Computed values

crystal & symmetry & system & functional & remark & substitution energy [eV] \\
\hline
orthorhombic calcium orthostannate (Ca2SnO4) & Imma & Ga_Sn, 1 in 4 & LDA & doubtful: it includes the strain energy of another functional's geometry & 2.22 \\
rhombohedral Ti2Hf2MoC5 & R-3m & Sc_Hf, 1 in 8 & PET-MAD-S 1.6 (machine-learned potential) & - & 0.54 \\
tetragonal YAgIn5 & P4/mmm & Cu_Ag, 1 in 4 & GGA-PBEsol & - & 0.02 \\
Cu2HgSiS2Te2 & C2 & Pb substituting for Cu, 1 in 8 & r²SCAN+rVV10 & doubtful & 0.89 \\
HfMn8Al3 & P3m1 & Sn substituting for Al (next to 3 Al, 1 Hf and 12 Mn), 1 in 9 & PET-OMat-S (machine-learned potential) & - & 1.08 \\
trigonal Ti4CP2N & P-3m1 & As_P, 1 in 8 & PET-MAD-S 1.6 (machine-learned potential) & - & 0.55 \\
orthorhombic Y3ScO6 & Cmc21 & Hf_Sc, 1 in 4 & HSE06 & - & 2.22 \\
tetragonal RuAl2 & I4/mmm & Na_Ru, 1 in 9 & SOGGA & - & 4.22 \\
tetragonal CaAu6Ge2 & P4/mmm & Pd_Au (12-fold site), 1 in 24 & r²SCAN & doubtful & -0.25 \\
HgO & P3221 & As substituting for Hg, 1 in 12 & HSE06 & doubtful: it includes the strain energy of another functional's geometry & -0.52 \\
orthorhombic TiMo3Se6Te2 & Imm2 & As_Se (next to 3 Mo), 1 in 12 & HSE06+D3(BJ) & - & 1.63 \\
BiGaO3 & R-3 & N substituting for O, 1 in 24 & vdW-DF2 & doubtful: it relaxed to a cell whose proportions differ from the given one's by over 8% & 4.79 \\
MnCo2Al4 & R-3m & Fe substituting for Mn, 1 in 6 & r²SCAN+rVV10 & doubtful: it includes the strain energy of another functional's geometry & 0.62 \\
triclinic LuWO4Cl & P-1 & Te_Cl, 1 in 4 & TM & doubtful: it includes the strain energy of another functional's geometry & 3.31 \\
phenacite-type germanium nitride & - & Te_Ge, 1 in 12 & r²SCAN+SOC & doubtful: it includes the strain energy of another functional's geometry & 5.20 \\
monoclinic Ga3AlSiO8 & Cm & Cl_O (site 2 of 8), 1 in 16 & r²SCAN+D3(BJ) & - & 6.20 \\